DFT results

When the (1 1 1) facet of L12 Ni3Si (spin-unpolarized) is calculated with r2SCAN, the WF is 5.08 eV.
We ran r2SCAN on the (0 0 1) facet of Pd9Si2 in Pnma and found that its WF is 4.63 eV.